r2SCAN meta-GGA run on Ba3Sb2P4 (P2_1/c) finished: formation energy = -0.90 eV per atom
HSE06+D3 run on Bi4As2S3 (C2/m) finished: formation energy = -0.20 eV per atom
r2SCAN meta-GGA run on MnP-type palladium monosilicide (Pnma) finished: formation energy = -0.51 eV per atom; vs measured: formation enthalpy -57.8 kJ/mol, or -0.3 eV/atom
r2SCAN meta-GGA run on Sc2IrO5 (scandium iridium oxide) (R-3m) finished: formation energy = -2.51 eV per atom
r2SCAN+rVV10 run on intermetallic CuBi3 (P-3) finished: formation energy = 0.10 eV per atom
r2SCAN meta-GGA run on Ce3EuErN5 (cerium europium erbium nitride) (R-3m) finished: formation energy = -1.69 eV per atom
r2SCAN+rVV10 run on Y2ZnNiSe5 (yttrium zinc nickel selenide) (Cmc2_1) finished: formation energy = -1.38 eV per atom
r2SCAN meta-GGA run on Y2SbTe2 (Ibam) finished: formation energy = -1.44 eV per atom
r2SCAN+U run on Sc2GaTiO5 (scandium gallium titanium oxide) (Cm) finished: formation energy = -3.25 eV per atom
r2SCAN meta-GGA run on Ga2ZrO3 (gallium zirconium oxide) (P2_1/c) finished: formation energy = -2.40 eV per atom
r2SCAN meta-GGA run on YNiC2 (P4/nmm) finished: formation energy = -0.32 eV per atom
r2SCAN meta-GGA run on Ti3Mn8Sn5 (Pm-3m) finished: formation energy = -0.15 eV per atom
r2SCAN+rVV10 run on K2BaTe2 (potassium barium telluride) (P4/nmm) finished: formation energy = -1.50 eV per atom
r2SCAN meta-GGA run on VPdGe (vanadium palladium germanide) (Pnma) finished: formation energy = -0.42 eV per atom
r2SCAN+rVV10 run on AgInSn2SiN4 (P21/c) finished: formation energy = -0.22 eV per atom
r2SCAN+U run on TlFeO4C (P2_12_12) finished: formation energy = -1.46 eV per atom
r2SCAN meta-GGA run on ZrYSbO6 (Pca2_1), no spin finished: formation energy = -2.90 eV per atom
r2SCAN meta-GGA run on intermetallic ZrTaMn3Ni (R3m) finished: formation energy = -0.15 eV per atom
r2SCAN meta-GGA run on LiFe4N4 (lithium iron nitride) (P-4) finished: formation energy = -0.15 eV per atom
r2SCAN meta-GGA run on intermetallic CoNi2Zn (I4/mmm) finished: formation energy = -0.06 eV per atom
r2SCAN+U+rVV10 run on scacchite (manganese(II) chloride) (R-3m) finished: formation energy = -1.64 eV per atom; vs measured: formation enthalpy -473 kJ/mol (298 K)
r2SCAN meta-GGA run on Sr8Fe3Ga4CrP4O12 (P-42m) finished: formation energy = -2.10 eV per atom
r2SCAN+U+rVV10 run on Mn2F5 (manganese fluoride) (C2/c) finished: formation energy = -2.81 eV per atom
r2SCAN meta-GGA run on Ca2Ag2O3 (calcium silver oxide) (Pmm2), no spin finished: formation energy = -1.83 eV per atom
r2SCAN meta-GGA run on Zr2AgSi (zirconium silver silicide) (P-1) finished: formation energy = -0.58 eV per atom
r2SCAN+U run on Cu2SnO4 (copper tin oxide) (I4_1/amd) finished: formation energy = -1.16 eV per atom
r2SCAN meta-GGA run on K3Ni3Ta3SiO17 (P3m1) finished: formation energy = -2.18 eV per atom
r2SCAN meta-GGA run on NiCuSi2 (nickel copper silicide) (Pmmm) finished: formation energy = -0.27 eV per atom
r2SCAN meta-GGA run on Al2Si (Imma) finished: formation energy = 0.05 eV per atom
HSE06 hybrid DFT run on CsSrFe3O6 (cesium strontium iron oxide) (P2_1) finished: formation energy = -1.99 eV per atom
r2SCAN meta-GGA run on aluminum orthoborate (Cc) finished: formation energy = -2.88 eV per atom
r2SCAN+rVV10 run on AlTiSe3 (aluminum titanium selenide) (Cmc2_1) finished: formation energy = -1.15 eV per atom